First-principles data

At the r²SCAN + defect scattering theory level, P at a substitutional site in cubic Ta (tantalum metal) in Im-3m shows a residual resistivity per atomic percent in the dilute limit of 5.69 μΩ cm per at.%.
At the HSE06 on r²SCAN geometries level, an H atom (of a hydroxyl; nearest O at 0.969 and 2.14 Å; its O has Ga at 1.98 Å (which has 5 O), In at 2.20 Å (6 O), Zn at 2.30 Å (5 O)) at interstitial H (charge +1; as a hydroxyl; nearest metals Zn at 2.5 Å, Ga at 2.5 Å, In at 2.6 Å, Zn at 2.6 Å and In at 2.9 Å) in amorphous InGaZnO4 (remark: such values missed their lab check, which had only other elements; a learned potential made the glass; includes a lasting rearrangement of the glass) shows a ²H quadrupole coupling constant C_Q of 0.290 MHz and a η_Q of 0.03.
At the RPBE//r²SCAN+rVV10 level, the reaction Cl(g) + H* → HCl(g) (abstraction by a radical) at a surface Ge atom next to Si on H-terminated Si(001)-(2×1) (2.36 nm² cell) (remark: not checked against measurements) shows a reaction energy ΔE, separated reactants → separated products of -1.47 eV, a reaction energy excluding product desorption (separated reactants to adsorbed products) of -1.40 eV and a desorption energy of the volatile product of -0.07 eV.
According to RPBE, a W-for-Si substitution in orthorhombic Ni2Si (dinickel silicide) in Pnma (remark: not checked against measurements) has an E_f − E_f,min for W sites, Ni-rich limit bounded by zero native defect formation energy of 0.00 eV, an E_f − E_f,min for W sites, Si-rich limit bounded by zero native defect formation energy of 2.90 eV and a formation energy above that of the most favorable W site, for chemical potentials at the middle of their allowed range of 1.37 eV.
According to r²SCAN+rVV10, a freestanding (010)-oriented HfO2 thin film 5 cation layers thick, cut from the ferroelectric orthorhombic Pca2_1 phase (polar axis c, bare) (remark: not checked against measurements; it may have no barrier to the lower form; only metastable) has a mean QTAIM charge of the cations in cation plane 1 from the surface with the higher vacuum level of 2.57 e, a mean QTAIM charge of the cations in cation plane 2 from the surface with the higher vacuum level of 2.65 e, a mean QTAIM charge of the cations in cation plane 3 from the surface with the higher vacuum level of 2.66 e, a mean QTAIM charge of the cations in cation plane 4 from the surface with the higher vacuum level of 2.66 e and a mean QTAIM charge of the cations in cation plane 5 from the surface with the higher vacuum level of 2.59 e.
At the r²SCAN-D4//ωB97X-D3(BJ) level, the gas-phase dissociative electron attachment e⁻ + Ir(EtCp)(CO) → Ir(EtCp)⁻ + CO (remark: not checked against measurements; a ground state's spin is unsure) shows a reaction threshold energy from thermochemistry at 0 K of 2.15 eV.
At the GGA-PBEsol level, the anatase polymorph of TiO2 with 1 O-site vacancy and substitution of 2 Ti by Er per 8 formula units (lowest arrangement found, stress-free, space group P1, the ideal anatase cell's axes a ≤ b, single domain at 0 K and fixed strain) (remark: the same calculation in r2SCAN+rVV10 missed its lab check; the anatase cell is probably only metastable; the anatase cell is partly reconstructed) shows an ε_r along b between E = −1 and +1 MV/cm of 25.9, a ΔP_b at 1 MV/cm (stiffer polarity) of 2.05 μC/cm2, an ESD at 1 MV/cm along b (stiffer bias polarity) of 1.00 J/cm³, a field-induced polarization at 1 MV/cm along b in the softer sense of 2.35 μC/cm2 and a stored energy density U under an electric field of 1 MV/cm in the more polarizable sense along b of 1.21 J/cm³.
At the r²SCAN ΔSCF level, an In atom (neighbours O at 2.12, 2.12, 2.12, 2.18, 2.28 and 2.62 Å; nearest metal Zn at 3.24 Å) in a-In-Zn-O (cation ratio In:Zn = 1:1) (defect-free, quenched sample 3) (remark: not checked against measurements; a learned potential made the glass) shows an In 3d BE shift vs. mean In BE of the defect-free film of 0.41 eV.
According to r²SCAN, a Ca-for-Ga substitution in wurtzite gallium(III) nitride in P63mc (net spin 1 μB at charge 0 and 0 μB at charge -1) (remark: such energies were too low in their lab check) has a photon energy of vertical emission on electron capture at charge 0, if radiative of 1.99 eV and an optical ionization energy (vertical) for hole detrapping from charge 0 of 0.38 eV.
At the PBEsol ΔSCF on r²SCAN+rVV10 geometries level, a C atom (in C5H5; bonded to H and 2 C, and to Ru of the surface; C-C 1.42 to 1.46 Å, C-surface Ru 2.40 Å; one of 2 alike) of the adsorbed product of the step RuCp2 → Ru(C5H5)* + C5H5* on Ru(0001) with a quarter monolayer of atomic oxygen adsorbed at hcp hollows in a (2×2) arrangement (coverage 0.99 per nm²) (remark: its lab check passed, but had no case like this; the product may have lower forms) shows a BE(C 1s) relative to the Fermi edge with single-line experimental calibration of 284.42 eV.
According to PBEsol on r²SCAN+rVV10 geometries, a periodic stack of TiO2 and GeO2 (001) layers sharing one rutile lattice (7 and 1 cation planes in turn, stress-free, space group C2/m, the ideal rutile cell's axes a ≤ b) (remark: not checked against measurements) has an average BEC of Ti along a of 6.11 e, an avg. Ti Born effective charge (BEC, bb component) of 6.11 e, an average c-axis Born charge of titanium of 7.33 e, an average BEC of Ge along a of 4.79 e, an avg. Ge Born effective charge (BEC, bb component) of 4.79 e and an average c-axis Born charge of germanium of 5.67 e.
At the HISS level, C substituting for Si close to the interface between SiO2 and 4H-SiC(1-100) (2.8 Å into the 4H-SiC from interface 1, at a site bonded to 4 C) (remark: one site in one model; one charge is only metastable; the same calculation in HSE06 missed its lab check) shows a 0/-1 trap level above the valence band edge of 4H-SiC of 3.83 eV.
At the RPBE//rev-vdW-DF2 level, the reaction SiIN(CH3)2* → SiN(CH3)2* + I* on Si-terminated C49-TiSi2(021) (axes a < c < b) (remark: not checked against measurements) shows an energy change of the surface reaction, each species adsorbed on its own of -0.68 eV.
At the HSE level, near-interfacial V_O in an amorphous Al2O3/InGaZnO4 bilayer, both layers amorphous (2.5 Å into the amorphous InGaZnO4 from interface 2, total charge +2, reaction: H in the O vacancy + H on a nearby anion → the vacancy + H2) (remark: one path at one site in one model; an end point may not be fully relaxed; the reactants have a lower arrangement; not checked against measurements) shows a forward activation energy of 1.11 eV and an energy difference between final and initial states, E_f − E_i of 0.38 eV.
At the r²SCAN + Landauer transport level, Cl substituting for Al at the Σ11 (113)[1-10] symmetric tilt grain boundary in L12 Al3Sc (0.9 solute atoms per nm²) (remark: this method missed its lab check on pure metals' clean boundaries; may not be converged) shows a segregation-induced change in GB specific resistance of 0.060 fΩ m², a resistance-area product of 1.80 fΩ m², an electron reflection coefficient R (mean) of 50.7 % and a Landauer–Büttiker conductance per unit area of 0.2819 ×10¹⁵ S/m².
At the r²SCAN on r²SCAN+rVV10 geometries level, an F atom (in CF; bonded to C) of reacted CF2 (split into CF (on Ni and Si) and F (on Si)) on pristine NiSi(010) in the Pnma setting with b as the smallest lattice parameter (coverage 0.89 per nm²) (remark: the thin slab distorts; the surface is metastable, as it has a lower form; other products may be lower) shows a ground-state Bader charge of F of -0.65 e, a net Bader charge of the core-ionized fluorine atom, core-hole charge included of 0.01 e and a number of electrons gained by the adsorbate on core-hole formation from Bader analysis, which overestimates the charge transfer of 0.72.